Q: What does HSE06-D3(BJ)//r²SCAN+rVV10 give for the etch step (*Ge)(*Si)GeF2 + F2(g) → (*Si)GeF3 + *GeF (F2 breaking the Ge-Ge back bond; once the site has reacted with 1 F2) on F-covered Si0.5Ge0.5(100) surface (2×1, 1 F on each dimer atom) (reacting Ge with initial Ge–F 1.72, 1.78 Å, Ge–Si 2.40 Å and Ge–Ge 2.43 Å, 2.43 Å bond cleaved, 1.22 nm² supercell) (remark: its k-points omit Γ, so the gap may be too wide; one random arrangement of the alloy)?
A: The computed gap between the highest occupied and lowest unoccupied levels of the thin slab before reaction, including surface states is 1.91 eV, the pre-reaction highest occupied energy level of the slab with respect to vacuum is -7.39 eV, the position of the slab's lowest empty level prior to reaction, with the vacuum level set to zero is -5.48 eV, the computed post-step slab gap (thin slab, incl. surface states, free of gaseous products) is 2.07 eV, the top of the slab's occupied states relative to vacuum at the end of the step, with any evolved gas removed is -7.64 eV and the vacuum-aligned lowest unoccupied level of the product slab, free of gaseous products is -5.57 eV.